Computed values

Q: What does optB88-vdW//rev-vdW-DF2 give for Co(CH2CHCH2)(CO)3 on CoSi2(111) with Si termination and an I precoverage of 6.1 per nm² (supercell area of 1.49 nm²) (remark: the same calculation in rev-vdW-DF2 missed its lab check on clean surfaces; the search may have missed a lower arrangement of the layer)?
A: The adsorption energy (negative values indicate binding) is -0.60 eV and the ΔE_ads relative to the clean surface (positive = weaker adsorption) is 0.09 eV.